Simulation summary

reaction SiFN(CH3)2* → N(CH3)2* + SiF* on C54-TiSi2(131) | non-spin-polarized r²SCAN+rVV10//rev-vdW-DF2 in VASP (remark: the same calculation in rev-vdW-DF2 missed its lab check; these minima needn't be the lowest) | forward reaction barrier relative to the local minimum directly before the TS: 0.405 eV | reverse E_a from the product-side minimum next to the TS: 0.039 eV